Ga3LuO6 (R3, no. 146) | DFT-PBEsol (remark: doubtful: it includes the strain energy of another functional's geometry) | formation energy -2.4 eV per atom
MoTa (Cmmm, no. 65) | DFT-PBE (remark: without LO-TO splitting) | top zone-centre optical mode 214 cm-1
Cu5AuSn2 (Amm2) | DFT-PBEsol | V/N 15 A^3/atom
InNaF4 (R-3m, no. 166) | DFT (LDA) | formation energy -2.8 eV per atom